Simulation summary

Task: estimate the rSCAN result for Hf1 Nb2 Si8 Ti1 (P2).
Answer: average DOS within approximately ±0.4 eV of the Fermi level 0.260 states/eV per atom

Q: What does HSE06 give for C2 Nb3 P2 Ti1 (P3m1)?
A: The average DOS within approximately ±0.2 eV of the Fermi level is 0.223 states/eV per atom.

Task: estimate the HSE06@PBE result for Li2SnO3 (Cmc21).
Answer: calculated minimum vertical band gap 3.697 eV

Q: What does optB88-vdW give for As2 Bi3 La6 Sb1 (C2/m) (+2% biaxial strain in the (010) plane, other dimensions held)?
A: The average DOS within approximately ±0.4 eV of the Fermi level is 0.219 states/eV per atom.